Within PBEsol, W2Hg3ZnO8 [No. 1] is found to have a static dielectric constant of 17.3. Within PBEsol, Zr4Hf [No. 71] is found to have a cell volume per atom of 22.0 Å³/atom. Within mBEEF, Co2Mo [No. 63] is found to have a density of states N(E) averaged over approximately EF ± 0.2 eV of 0.974 states/eV per atom. Within r²SCAN, BaCuAg [Amm2] is found to have a cell volume per atom of 27.3 Å³/atom. B4 magnesium selenide ((10-10) in-plane biaxial strain of -2.4%) was studied in LDA, where its cell volume per atom equals 25.3 Å³/atom. Within PBEsol, NiCuGe3O8 [No. 8] (remark: without LO-TO splitting) is found to have a highest optical phonon frequency at Γ of 707 cm⁻¹. Within HSEsol, CoRbF6 [No. 166] is found to have a net magnetization of 0.25 μB per atom. Al3BN4 [No. 215] was studied in LAK, where its cell volume per atom equals 9.3 Å³/atom. ZrRuTe [F-43m] was studied in LDA, where its cell volume per atom equals 20.0 Å³/atom. Within PBEsol, PbPdHf [No. 216] (remark: doubtful: the gap is so narrow that the bands may be inverted) is found to have an effective mass of electrons of 0.48 mₑ. Within HSE06, Hg5Pb3S6Se2 [No. 156] is found to have a computed minimum vertical band gap of 0.581 eV. Ba3FeBi2O9 [P-3m1] (+2.25% shear strain between [11-20] and [1-100]) was studied in HSE06, where its density of states N(E) averaged over approximately EF ± 0.4 eV equals 0.061 states/eV per atom, its near-EF spin polarization equals -38.30 %, its maximum spin magnetic moment on a single atom equals 4.102 Bohr magnetons, its strain energy Es equals 1.751 meV/atom and its τ_shear equals 1.688 GPa. Within PET-OMat-S (machine-learned potential), TaNb2W3 [P4/mmm] is found to have an E_form of -0.04 eV per atom. Ge2PN3 [No. 4] was studied in SCAN+rVV10 (remark: doubtful: it includes the strain energy of another functional's geometry), where its GeN2–GeP2 mixing energy (Pa-3 endmembers as reference) equals 186.9 meV/atom. chromium disulfide (CrS2) [No. 164] was studied in HSE12, where its net magnetization equals 0.71 μB per atom. Within r²SCAN, Ag2InBSe4 [I-4] (remark: doubtful) is found to have a lattice contribution to the thermal conductivity normal to the c axis at 300 K of 0.667 W/mK.